DFT results

Task: estimate the rev-vdW-DF2 with spin-orbit coupling result for a 5-layer stack of H-MoTe2 in AbA BcB AbA BcB CaC stacking (sites lettered from the bottom, anions in capitals) (remark: not checked against measurements).
Answer: conduction band minimum at 0.63 of the way along Γ–K relative to the top vacuum level -4.229 eV, share of the CBM partial charge density in layer 1 from the bottom 12 %, share of the CBM partial charge density in layer 2 from the bottom 25 %, share of the CBM partial charge density in layer 3 from the bottom 39 %, share of the CBM partial charge density in layer 4 from the bottom 20 % and share of the CBM partial charge density in layer 5 from the bottom 5 %